Computed values

formula, case, functional, remark, "impurity segregation energy at its preferred segregation site, relative to its preferred site in bulk molybdenum (negative if bound) [eV]"
Ta at the Σ3 (112)[1-10] coherent twin boundary in bcc Mo, 1.37 solute atoms per nm², RPBE, the same calculation in r2SCAN missed its lab check; the solute's site lies off the boundary plane, 0.03